At the DFT (r2SCAN) level, NbV5Ge2C (Amm2) shows a heat of formation of -0.42 eV atom⁻¹. According to r²SCAN+rVV10, Bi4Ni3Th3 (I-43d) has a heat of formation of -0.74 eV atom⁻¹. At the DFT (r2SCAN) level, Cs2Ag3ZrF12 (R-3m) shows a heat of formation of -2.47 eV atom⁻¹. At the DFT (r2SCAN) level, CoKO2 (I-42d) shows a heat of formation of -1.46 eV atom⁻¹. According to DFT (r2SCAN), Zn2BaN2 (I41/amd) has a heat of formation of -0.37 eV atom⁻¹. Measurements on MgSeO4 (phase not stated) find a formation enthalpy of -968.51 kJ/mol (298 K). At the DFT (r2SCAN) level, magnesium selenate (MgSeO4) (Pnma) shows a heat of formation of -1.56 eV atom⁻¹. At the DFT (r2SCAN) level, RePbO4Cl (Pmn21) shows a heat of formation of -1.68 eV atom⁻¹. At the DFT (r2SCAN) level, AuNi4Hf (F-43m) shows a heat of formation of -0.43 eV atom⁻¹. At the r²SCAN+U level, LiFeF4 (Cmmm) shows a heat of formation of -2.81 eV atom⁻¹. At the r²SCAN+U level, V4Li5O9 (P1) shows a heat of formation of -2.46 eV atom⁻¹. At the DFT (PBE) level, Nb4O3 (Pm-3m) shows a heat of formation of -1.27 eV atom⁻¹. According to DFT (PBE), GaMnCrC (P63mc) has a heat of formation of -0.14 eV atom⁻¹.